Relaxed structures from a DFT study of interstitial Zn at the Ga core of the 30° Shockley partial in GaSb (F-43m)

They can include metastable forms and reference structures, such as a clean host or a free molecule. Learned potentials proposed many of the starting structures, and made any amorphous part.

The defect in the dipole's cell (Ga288Sb288Zn, charge +1, net moment 1 μB), relaxed in r2SCAN:
577
Lattice="23.1983 -21.2788 1.0439 21.9976 21.2788 -0.9209 0 0 17.3492" pbc="T T T"
Sb 13.516 10.178 -0.387
Ga 16.041 11.053 -0.25
Ga 31.073 11.065 -0.31
Sb 18.604 6.638 -0.197
Sb 26.126 6.624 -0.159
Ga 21.114 7.512 -0.161
Ga 28.619 7.507 -0.214
Sb 21.086 10.167 -0.177
Sb 28.59 10.157 -0.223
Ga 23.592 11.046 -0.17
Sb 16.069 13.719 -0.225
Ga 26.093 14.587 -0.165
Sb 23.705 3.084 -0.073
Ga 18.671 3.985 -0.124
Ga 26.195 3.973 -0.097
Sb 23.593 13.702 -0.135
Ga 18.595 14.589 -0.147
Sb 18.662 17.247 -0.059
Sb 26.121 17.243 -0.088
Ga 21.185 18.15 -0.032
Ga 16.462 0.45 0.06
Ga 23.826 0.432 0.057
Sb 14.02 -0.483 0.15
Ga 14.037 -3.145 0.305
Ga 29.056 -3.108 0.274
Sb 31.685 -7.513 0.437
Ga 11.61 -6.828 0.501
Ga 34.203 -6.589 0.54
Sb 11.628 -4.215 0.508
Sb 34.214 -3.904 0.451
Sb 9.079 -7.583 0.641
Ga 6.609 -3.131 0.771
Ga 36.749 -3.039 0.886
Sb 6.652 -0.454 0.931
Ga 4.218 0.48 1.042
Sb 44.614 -0.463 1.179
Ga 42.149 0.451 1.248
Sb 36.825 -0.362 1.275
Sb 4.57 3.121 1.302
Ga 7.125 3.987 1.374
Sb 7.181 6.649 1.478
Ga 37.319 4.065 1.622
Sb 37.355 6.701 1.655
Ga 9.718 7.497 1.693
Sb 12.362 3.044 1.832
Sb 34.834 3.218 1.838
Ga 32.355 7.568 1.809
Sb 32.341 10.206 1.83
Ga 12.256 11.092 1.755
Sb 14.812 6.635 1.863
Sb 29.883 6.638 1.945
Sb 17.311 10.177 1.932
Sb 10.369 -0.676 2.004
Ga 14.868 3.975 1.95
Ga 29.935 3.984 2.025
Sb 22.372 6.625 2.018
Ga 17.329 7.517 1.956
Ga 24.872 7.506 2.01
Sb 24.841 10.158 1.995
Ga 27.339 11.038 1.954
Ga 19.827 11.051 1.989
Sb 19.842 13.709 2.025
Sb 27.331 13.688 1.984
Ga 22.353 14.594 2.044
Sb 19.941 3.092 2.07
Sb 27.455 3.087 2.076
Ga 22.441 3.972 2.083
Sb 22.404 17.251 2.13
Ga 24.911 18.15 2.109
Sb 25.121 -0.457 2.22
Sb 32.508 -0.444 2.151
Ga 20.096 0.443 2.245
Ga 27.607 0.436 2.188
Ga 22.777 -17.262 2.345
Sb 17.61 -0.45 2.29
Ga 12.737 0.437 2.263
Sb 20.274 -18.164 2.378
Sb 22.837 -14.608 2.427
Ga 25.348 -13.725 2.44
Ga 22.829 -6.642 2.441
Sb 22.767 -3.989 2.373
Ga 17.754 -3.103 2.396
Ga 25.268 -3.109 2.38
Ga 17.852 -13.704 2.491
Sb 17.854 -11.056 2.519
Sb 25.369 -11.068 2.473
Ga 20.353 -10.175 2.472
Ga 27.884 -10.19 2.521
Sb 20.328 -7.523 2.456
Sb 27.874 -7.531 2.496
Ga 15.315 -6.661 2.536
Sb 15.273 -4.008 2.482
Sb 30.345 -3.986 2.486
Ga 32.852 -3.064 2.544
Ga 30.389 -6.647 2.58
Ga 10.338 -3.264 2.615
Sb 32.941 -11.1 2.687
Ga 12.849 -10.219 2.662
Sb 12.835 -7.578 2.693
Sb 35.475 -7.505 2.743
Ga 7.825 -6.714 2.827
Ga 34.769 0.726 2.76
Sb 7.842 -4.072 2.885
Ga 38.002 -6.636 2.965
Sb 38.054 -3.963 3.041
Ga 8.112 0.451 2.992
Ga 40.609 -3.12 3.152
Sb 3.059 -0.461 3.217
Ga 0.592 0.457 3.281
Sb 40.858 -0.462 3.367
Ga 38.387 0.438 3.453
Sb 8.434 3.066 3.529
Sb 38.541 3.11 3.735
Ga 36.111 7.564 3.846
Ga 11.001 3.882 3.924
Sb 10.996 6.573 3.894
Ga 33.619 4.173 4
Sb 33.59 6.78 3.986
Ga 13.516 7.499 4.006
Sb 13.517 10.179 3.951
Ga 31.091 11.058 4.024
Sb 18.598 6.631 4.142
Ga 28.63 7.52 4.119
Sb 28.597 10.169 4.112
Ga 16.037 11.068 4.083
Sb 16.055 13.739 4.106
Sb 16.152 3.09 4.163
Sb 31.204 3.091 4.171
Ga 18.666 3.975 4.218
Ga 26.198 3.972 4.239
Sb 26.138 6.626 4.176
Ga 21.109 7.509 4.178
Sb 21.086 10.165 4.16
Ga 23.593 11.049 4.168
Sb 23.604 13.706 4.201
Ga 18.582 14.6 4.192
Ga 26.108 14.593 4.171
Sb 26.158 17.252 4.247
Ga 31.266 0.411 4.331
Sb 23.71 3.087 4.262
Sb 18.638 17.259 4.281
Ga 21.159 18.153 4.309
Sb 21.39 -0.451 4.401
Sb 28.799 -0.459 4.405
Ga 16.295 0.445 4.429
Ga 23.873 0.437 4.381
Sb 24.005 -18.16 4.507
Ga 26.527 -17.26 4.524
Ga 21.508 -3.103 4.532
Sb 13.794 -0.477 4.545
Ga 19.032 -17.261 4.563
Sb 19.087 -14.606 4.64
Sb 26.598 -14.605 4.613
Ga 21.588 -13.719 4.604
Sb 21.6 -11.064 4.638
Ga 24.107 -10.183 4.637
Sb 24.087 -7.528 4.62
Ga 26.597 -6.653 4.649
Ga 19.076 -6.644 4.627
Sb 19.018 -3.992 4.563
Sb 26.538 -3.998 4.572
Ga 14.011 -3.126 4.646
Ga 29.043 -3.104 4.617
Ga 29.122 -13.727 4.68
Sb 29.156 -11.063 4.704
Ga 16.606 -10.179 4.7
Sb 16.583 -7.532 4.69
Sb 14.12 -11.083 4.795
Ga 31.682 -10.184 4.828
Sb 31.695 -7.506 4.773
Ga 11.548 -6.651 4.848
Sb 34.24 -3.883 4.775
Ga 34.214 -6.572 4.871
Sb 11.524 -3.982 4.861
Sb 9.072 -7.574 4.978
Ga 6.67 -3.146 5.103
Ga 36.81 -3.082 5.228
Sb 6.919 -0.479 5.21
Ga 4.421 0.452 5.335
Ga 34.883 0.703 5.27
Sb 44.505 -0.457 5.535
Ga 42.026 0.455 5.604
Sb 4.598 3.11 5.629
Sb 37.184 -0.46 5.653
Ga 7.14 3.979 5.692
Sb 7.193 6.644 5.803
Ga 37.344 4.077 5.922
Sb 37.365 6.709 5.992
Ga 9.724 7.497 6.023
Sb 34.874 3.215 6.095
Ga 12.255 11.096 6.091
Sb 12.323 3.025 6.188
Sb 14.799 6.619 6.206
Ga 32.348 7.582 6.185
Sb 32.339 10.216 6.188
Ga 14.848 3.952 6.295
Ga 29.932 3.989 6.316
Sb 29.878 6.642 6.283
Ga 17.319 7.511 6.292
Ga 24.876 7.503 6.343
Sb 17.306 10.174 6.262
Sb 24.841 10.155 6.332
Ga 19.824 11.049 6.322
Ga 27.339 11.033 6.293
Sb 27.326 13.682 6.329
Sb 32.724 -0.389 6.441
Sb 19.948 3.092 6.405
Sb 27.453 3.089 6.415
Ga 22.447 3.972 6.42
Sb 22.376 6.625 6.353
Sb 19.842 13.708 6.353
Ga 22.354 14.596 6.374
Ga 24.918 18.157 6.431
Ga 20.124 0.443 6.544
Sb 22.41 17.253 6.453
Sb 17.645 -0.455 6.562
Sb 25.091 -0.459 6.585
Ga 27.565 0.437 6.561
Sb 20.25 -18.162 6.718
Ga 22.76 -17.262 6.685
Sb 22.764 -3.989 6.717
Ga 17.757 -3.107 6.721
Ga 25.264 -3.11 6.721
Sb 22.829 -14.607 6.766
Ga 17.86 -13.699 6.825
Ga 25.34 -13.717 6.779
Sb 25.369 -11.06 6.81
Ga 20.355 -10.173 6.813
Sb 20.326 -7.521 6.8
Sb 27.884 -7.52 6.832
Ga 22.827 -6.642 6.783
Sb 15.277 -4.011 6.802
Sb 30.37 -3.964 6.815
Ga 12.571 0.42 6.763
Sb 17.857 -11.052 6.86
Ga 27.887 -10.181 6.86
Ga 15.321 -6.664 6.861
Ga 30.402 -6.63 6.912
Ga 32.883 -3.027 6.862
Sb 32.943 -11.101 7.022
Ga 12.85 -10.221 6.962
Sb 12.839 -7.582 6.958
Sb 35.471 -7.502 7.081
Ga 10.308 -3.261 7.14
Ga 7.82 -6.728 7.173
Ga 38.001 -6.652 7.323
Sb 7.819 -4.089 7.26
Sb 38.048 -3.986 7.418
Ga 40.593 -3.117 7.506
Sb 3.101 -0.451 7.473
Ga 7.943 0.478 7.496
Ga 0.623 0.458 7.552
Sb 10.293 -0.669 7.751
Sb 40.786 -0.454 7.775
Ga 38.311 0.489 7.898
Sb 8.396 3.089 7.885
Sb 38.52 3.144 8.076
Sb 10.986 6.58 8.235
Ga 36.11 7.575 8.181
Ga 10.979 3.894 8.273
Ga 33.628 4.035 8.303
Sb 33.623 6.684 8.31
Ga 13.509 7.501 8.343
Sb 13.516 10.179 8.286
Ga 16.042 11.053 8.422
Ga 31.076 11.062 8.368
Sb 16.069 13.719 8.446
Sb 16.17 3.087 8.498
Sb 31.172 3.124 8.497
Ga 18.671 3.986 8.55
Sb 18.604 6.64 8.476
Sb 26.129 6.624 8.517
Ga 21.114 7.513 8.512
Ga 28.622 7.506 8.459
Sb 21.085 10.168 8.495
Sb 28.592 10.156 8.452
Ga 23.591 11.047 8.503
Sb 23.592 13.703 8.537
Ga 18.593 14.594 8.525
Ga 26.092 14.588 8.509
Ga 31.379 0.481 8.571
Sb 23.708 3.084 8.603
Ga 26.2 3.972 8.578
Sb 26.12 17.243 8.585
Sb 18.66 17.253 8.609
Ga 21.183 18.154 8.641
Sb 28.897 -0.45 8.704
Ga 16.462 0.45 8.735
Ga 23.831 0.432 8.737
Sb 24.011 -18.161 8.833
Ga 26.534 -17.264 8.847
Sb 14.02 -0.483 8.825
Sb 21.342 -0.45 8.753
Ga 19.026 -17.26 8.909
Sb 26.601 -14.608 8.939
Ga 21.586 -13.719 8.944
Sb 19.003 -3.987 8.903
Sb 26.551 -3.989 8.907
Ga 21.496 -3.101 8.871
Ga 29.06 -3.101 8.945
Sb 19.083 -14.605 8.981
Ga 29.128 -13.738 9.01
Sb 21.604 -11.064 8.976
Sb 29.157 -11.07 9.038
Ga 16.596 -10.181 9.038
Ga 24.11 -10.18 8.976
Sb 16.568 -7.531 9.031
Sb 24.095 -7.524 8.957
Ga 19.063 -6.641 8.967
Ga 26.606 -6.646 8.984
Ga 14.038 -3.145 8.98
Sb 14.097 -11.058 9.134
Sb 31.69 -7.508 9.11
Sb 34.223 -3.886 9.113
Ga 31.68 -10.187 9.163
Ga 11.61 -6.828 9.176
Ga 34.208 -6.574 9.212
Sb 11.629 -4.215 9.184
Sb 9.08 -7.585 9.318
Ga 6.609 -3.132 9.445
Ga 36.772 -3.062 9.584
Sb 6.652 -0.454 9.603
Ga 4.217 0.48 9.712
Sb 44.597 -0.458 9.849
Ga 42.123 0.45 9.91
Sb 36.975 -0.412 10.037
Sb 4.569 3.121 9.976
Ga 7.125 3.987 10.047
Sb 7.181 6.649 10.152
Ga 37.331 4.065 10.285
Sb 37.359 6.701 10.329
Ga 9.717 7.497 10.367
Ga 12.255 11.091 10.429
Sb 12.361 3.044 10.506
Sb 34.837 3.251 10.506
Sb 14.812 6.635 10.537
Ga 32.362 7.56 10.488
Sb 32.344 10.2 10.51
Ga 14.867 3.975 10.624
Sb 29.886 6.64 10.621
Ga 17.329 7.517 10.63
Sb 17.311 10.176 10.605
Ga 27.339 11.038 10.627
Sb 10.368 -0.676 10.677
Sb 19.941 3.093 10.743
Ga 29.941 3.988 10.688
Sb 22.372 6.626 10.691
Ga 24.872 7.506 10.683
Sb 24.84 10.159 10.669
Ga 19.827 11.051 10.661
Sb 19.842 13.709 10.695
Sb 27.331 13.688 10.658
Ga 22.352 14.594 10.717
Sb 32.511 -0.449 10.823
Sb 27.462 3.087 10.752
Ga 22.441 3.973 10.756
Sb 22.404 17.251 10.802
Ga 24.911 18.15 10.782
Sb 25.135 -0.455 10.899
Ga 12.736 0.437 10.937
Ga 20.095 0.444 10.919
Ga 27.628 0.436 10.864
Sb 20.267 -18.165 11.049
Ga 22.772 -17.263 11.018
Sb 22.77 -3.987 11.048
Sb 17.609 -0.45 10.965
Sb 22.835 -14.609 11.101
Ga 25.347 -13.725 11.114
Sb 25.369 -11.067 11.147
Ga 20.354 -10.174 11.147
Sb 20.33 -7.522 11.131
Ga 22.831 -6.64 11.116
Ga 17.754 -3.103 11.071
Ga 25.271 -3.107 11.055
Ga 34.823 0.703 11.138
Ga 17.854 -13.702 11.165
Sb 17.855 -11.055 11.194
Ga 27.885 -10.189 11.195
Sb 27.876 -7.53 11.17
Ga 15.315 -6.661 11.211
Sb 15.273 -4.008 11.158
Sb 30.349 -3.984 11.158
Ga 32.861 -3.072 11.214
Ga 12.85 -10.219 11.338
Ga 30.391 -6.646 11.252
Ga 10.337 -3.264 11.289
Sb 32.941 -11.101 11.361
Sb 12.835 -7.578 11.369
Sb 35.476 -7.506 11.415
Ga 7.825 -6.714 11.501
Ga 38.01 -6.661 11.65
Sb 7.842 -4.072 11.56
Sb 38.067 -3.997 11.73
Ga 8.111 0.451 11.665
Ga 40.616 -3.13 11.831
Sb 3.06 -0.461 11.885
Ga 0.592 0.457 11.946
Sb 40.885 -0.472 12.065
Ga 38.424 0.419 12.15
Sb 8.434 3.066 12.202
Sb 38.543 3.099 12.403
Ga 36.117 7.561 12.521
Ga 11 3.881 12.598
Sb 10.995 6.572 12.568
Sb 13.517 10.176 12.625
Ga 33.631 4.153 12.692
Sb 33.6 6.766 12.67
Ga 13.515 7.497 12.68
Ga 31.091 11.057 12.699
Sb 16.151 3.09 12.837
Sb 18.597 6.631 12.816
Sb 26.137 6.627 12.85
Ga 28.628 7.521 12.792
Sb 21.086 10.166 12.833
Sb 28.596 10.17 12.787
Ga 23.593 11.049 12.841
Ga 16.039 11.057 12.762
Sb 16.061 13.724 12.789
Ga 26.108 14.594 12.845
Sb 23.71 3.087 12.935
Sb 31.206 3.108 12.851
Ga 18.665 3.975 12.892
Ga 26.198 3.974 12.911
Ga 21.108 7.509 12.852
Sb 23.604 13.706 12.874
Ga 18.587 14.589 12.867
Sb 26.158 17.253 12.92
Ga 31.295 0.442 13
Sb 18.645 17.247 12.956
Ga 21.165 18.149 12.985
Sb 21.39 -0.451 13.074
Sb 28.826 -0.457 13.091
Ga 16.293 0.445 13.104
Ga 23.873 0.437 13.053
Sb 24.004 -18.16 13.179
Ga 19.034 -17.266 13.239
Ga 26.526 -17.26 13.197
Sb 19.018 -3.992 13.237
Sb 26.543 -3.995 13.247
Ga 21.508 -3.103 13.206
Sb 13.793 -0.477 13.219
Sb 19.086 -14.61 13.315
Sb 26.597 -14.605 13.286
Ga 21.588 -13.721 13.279
Sb 21.601 -11.065 13.312
Ga 24.107 -10.183 13.312
Sb 24.089 -7.527 13.294
Ga 26.599 -6.651 13.324
Ga 19.076 -6.644 13.301
Ga 14.01 -3.126 13.32
Ga 29.05 -3.106 13.291
Ga 29.122 -13.727 13.354
Sb 29.156 -11.063 13.378
Ga 16.607 -10.18 13.375
Sb 16.583 -7.533 13.365
Sb 31.695 -7.506 13.447
Sb 14.121 -11.086 13.471
Ga 31.682 -10.185 13.502
Ga 11.547 -6.651 13.522
Ga 34.217 -6.58 13.547
Sb 11.523 -3.981 13.536
Sb 34.24 -3.889 13.453
Sb 9.072 -7.574 13.653
Ga 34.906 0.704 13.669
Ga 6.67 -3.145 13.777
Ga 36.811 -3.106 13.906
Sb 6.919 -0.479 13.883
Ga 4.42 0.452 14.007
Sb 44.531 -0.461 14.211
Ga 42.063 0.456 14.278
Sb 4.598 3.11 14.303
Sb 37.198 -0.476 14.357
Ga 7.14 3.979 14.366
Sb 7.192 6.643 14.477
Ga 37.359 4.059 14.599
Sb 37.364 6.696 14.668
Ga 9.724 7.496 14.697
Sb 34.891 3.166 14.808
Ga 12.256 11.092 14.765
Sb 12.322 3.025 14.863
Sb 14.799 6.618 14.881
Ga 32.348 7.579 14.86
Sb 17.307 10.169 14.941
Sb 32.339 10.213 14.862
Ga 14.847 3.952 14.97
Ga 29.923 3.993 14.996
Sb 22.375 6.625 15.027
Sb 29.876 6.645 14.958
Ga 17.319 7.507 14.969
Ga 24.874 7.504 15.017
Sb 24.84 10.156 15.006
Ga 19.825 11.045 14.999
Ga 27.337 11.033 14.967
Sb 19.845 13.703 15.031
Sb 27.326 13.682 15.003
Sb 19.947 3.092 15.079
Sb 27.447 3.089 15.089
Ga 22.445 3.973 15.093
Ga 22.356 14.593 15.05
Sb 22.413 17.25 15.13
Ga 24.92 18.157 15.107
Sb 17.643 -0.455 15.235
Sb 32.769 -0.393 15.161
Ga 20.122 0.443 15.216
Ga 27.563 0.436 15.232
Sb 25.09 -0.461 15.255
Sb 20.256 -18.161 15.393
Ga 22.766 -17.261 15.36
Sb 22.831 -14.606 15.441
Sb 22.764 -3.991 15.39
Ga 17.756 -3.107 15.395
Ga 25.264 -3.111 15.395
Ga 12.57 0.42 15.438
Ga 17.859 -13.706 15.5
Ga 25.342 -13.716 15.454
Sb 17.855 -11.057 15.535
Sb 25.371 -11.059 15.484
Ga 20.353 -10.176 15.487
Ga 27.888 -10.18 15.535
Sb 20.325 -7.524 15.475
Sb 27.885 -7.519 15.507
Ga 15.321 -6.664 15.535
Ga 22.826 -6.644 15.457
Sb 15.276 -4.012 15.476
Sb 30.371 -3.961 15.491
Ga 12.849 -10.222 15.637
Sb 12.839 -7.583 15.633
Ga 30.405 -6.63 15.587
Ga 32.895 -3.052 15.556
Sb 32.943 -11.103 15.697
Sb 35.472 -7.506 15.758
Ga 7.819 -6.726 15.846
Ga 10.307 -3.26 15.814
Sb 7.818 -4.087 15.934
Ga 38.003 -6.659 16
Sb 38.05 -3.992 16.097
Ga 40.602 -3.136 16.181
Sb 3.11 -0.452 16.15
Ga 0.635 0.458 16.23
Ga 7.941 0.478 16.172
Sb 10.292 -0.668 16.427
Sb 40.85 -0.477 16.45
Zn 35.148 0.496 16.47
Ga 38.401 0.487 16.589
Sb 8.396 3.09 16.559
Sb 38.53 3.148 16.765
Ga 10.979 3.894 16.948
Sb 10.985 6.58 16.91
Ga 36.11 7.572 16.855
Ga 33.614 4.03 17.01
Sb 33.622 6.681 16.985
Ga 13.509 7.5 17.018
Sb 16.17 3.087 17.173
Sb 31.159 3.12 17.174
Ga 31.349 0.478 17.278
Sb 21.338 -0.451 17.425
Sb 28.876 -0.459 17.379
Sb 24.015 -18.161 17.508
Ga 26.536 -17.264 17.522
Ga 21.495 -3.103 17.545
Ga 19.038 -17.259 17.587
Sb 26.602 -14.608 17.614
Ga 21.588 -13.719 17.62
Sb 24.094 -7.526 17.631
Ga 19.062 -6.642 17.641
Sb 19.002 -3.988 17.577
Sb 26.547 -3.992 17.582
Sb 19.086 -14.605 17.658
Ga 29.128 -13.739 17.685
Sb 21.604 -11.064 17.651
Sb 29.156 -11.072 17.713
Ga 16.595 -10.183 17.712
Ga 24.11 -10.181 17.651
Sb 16.567 -7.532 17.705
Ga 26.604 -6.648 17.659
Sb 14.096 -11.061 17.807
Ga 31.678 -10.191 17.838
